Simulation summary

Formula; Method; Reaction energy [kJ/mol]
pathway for AlCl insertion into the Cl2HSi-OH bond; CCSD(T) (PySCF, basis: cc-pV(T+d)Z); -80.31
pathway for Si(NH2)(SiH3) insertion into the H3Si-OH bond; CCSD(T) (Psi4, basis: cc-pV(T+d)Z); -156.86